Formula, Space group, System, Functional, Remark, 50% accumulation frequency of the lattice thermal conductivity [THz], MFP at the 50% point of the phonon thermal conductivity accumulation function [nm]
4H-SiC, "P6₃mc, No. 186", "iodine substitutional on carbon (IC), 4H polytype, C(h) site, q = +3, no phonon-carrier scattering, defect concentration 1×10²⁰ cm⁻³, T = 300 K, RTA", HSE06 (partly with r²SCAN force constants) + T-matrix and Boltzmann transport, "the same calculation in r2SCAN missed its lab check on dopants that give free carriers; the defect's scattering is probably a little low; from a small supercell, whose images affect the defect strongly", 2.5, 830